Simulation summary

compound  space group  system  functional  result
hexagonal Ti-Co compound TiCo$_3$(0001) surface  P6$_3$/mmc  14.4 Å slab  PBEsol  ⟨d$_{NN}$⟩ 2.457 angstrom; height difference between the highest and lowest nuclei in the film 12.29 angstrom; shortest interatomic distance 2.429 angstrom
orthorhombic CSi$_3$  Pmmn  -  HSE12s  average DOS within approximately ±0.4 eV of the Fermi level 0.035 states/eV per atom